[DFT (PBE)] Li₂CO₃ (space group P6₃/mcm, #193): lowest zone-center optical phonon frequency (negative if imaginary) = 59.31 cm⁻¹
[MACE-MPA-0 (machine-learned potential)] Al₂InN₃ (space group Cmc2₁, #36), +3% biaxial strain in the (001) plane, other dimensions held: lowest zone-center optical phonon frequency (negative if imaginary) = 112.3 cm⁻¹